First-principles data

We ran ωB97M-V//ωB97X-D3(BJ) on the gas-phase dissociation InH2(OEt)⁻ → InH2⁻ + OEt (remark: not checked against measurements; a structure keeps a stray imaginary mode) and found that its dissociation energy D_0 is 2.62 eV.

We ran ωB97M-V//ωB97X-D3(BJ) on the gas-phase fragmentation of precursor ion PtCl2(CO)⁺ to product ion PtCl2⁺ and neutral CO (remark: not checked against measurements) and found that its dissociation energy D_0 is 2.17 eV.

When the gas-phase dissociation VO(OiPr)3⁻ → VO(OiPr)2⁻ + OiPr is calculated with ωB97M-V//ωB97X-D3(BJ) (remark: not checked against measurements), the dissociation energy D_0 is 3.88 eV.

We ran ωB97M-V//ωB97X-D3(BJ) on the gas-phase dissociation TiCl(OMe)⁺ → TiCl⁺ + OCH3 (remark: not checked against measurements; unsure, as CCSD(T) disagrees) and found that its dissociation energy D_0 is 4.51 eV.

We ran ωB97M-V//ωB97X-D3(BJ) on the gas-phase fragmentation of precursor ion SnCl$_2$(OH)⁺ to product ion SnCl$_2$⁺ and neutral OH (remark: not checked against measurements) and found that its dissociation energy D_0 is 3.29 eV.

We ran ωB97M-V//ωB97X-D3(BJ) on the gas-phase dissociation TaCl4(OPh)⁻ → TaCl3(OPh)⁻ + Cl (remark: not checked against measurements; far from the other functionals; spin-contaminated) and found that its dissociation energy D_0 is 4.35 eV.

We ran ωB97M-V//ωB97X-D3(BJ) on the gas-phase dissociation AsH2(OiPr)⁺ → AsH2 + OiPr⁺ (rearranged) (remark: not checked against measurements; the ion is at best metastable) and found that its dissociation energy D_0 is -0.51 eV.

We ran ωB97M-V//ωB97X-D3(BJ) on the gas-phase dissociation InMe2Et⁺ → InMe2 + C2H5⁺ (remark: not checked against measurements) and found that its dissociation energy D_0 is 2.88 eV.

When the gas-phase dissociation MgEt(NH2)⁻ → Mg(NH2)⁻ + C2H5 is calculated with ωB97M-V//ωB97X-D3(BJ) (remark: not checked against measurements), the dissociation energy D_0 is 1.47 eV.

When the gas-phase dissociation GaMe(OSiMe3)⁺ → GaMe + OSiMe3⁺ (rearranged) is calculated with ωB97M-V//ωB97X-D3(BJ) (remark: not checked against measurements), the dissociation energy D_0 is 2.67 eV.

When the gas-phase dissociation P(OMe)3⁺ → P(OMe)2 + OCH3⁺ (rearranged) is calculated with ωB97M-V//ωB97X-D3(BJ) (remark: not checked against measurements), the dissociation energy D_0 is 2.96 eV.

We ran ωB97M-V//ωB97X-D3(BJ) on the MoOBr + Cl⁺ dissociation channel of isolated MoOClBr⁺ (remark: not checked against measurements) and found that its dissociation energy D_0 is 8.17 eV.

We ran ωB97M-V//ωB97X-D3(BJ) on gas-phase elimination of atomic chlorine from AgCl(C$_2$H$_4$)⁺ yielding Ag(C$_2$H$_4$)⁺ (remark: not checked against measurements) and found that its dissociation energy D_0 is 0.75 eV.

When the gas-phase dissociation Mo(O)MeCl⁺ → MoOCl⁺ + CH3 is calculated with ωB97M-V//ωB97X-D3(BJ) (remark: not checked against measurements), the dissociation energy D_0 is 2.60 eV.

We ran ωB97M-V//ωB97X-D3(BJ) on the gas-phase dissociation AsH2(OtBu)⁺ → AsH(OtBu)⁺ + H (remark: not checked against measurements; the ion is at best metastable) and found that its dissociation energy D_0 is 1.67 eV.

When the gas-phase dissociation CH3CF2⁻ → CH3CF⁻ + F (parent molecule: 1,1-difluoroethyl radical) is calculated with ωB97M-V//ωB97X-D3(BJ) (remark: not checked against measurements), the dissociation energy D_0 is 5.14 eV.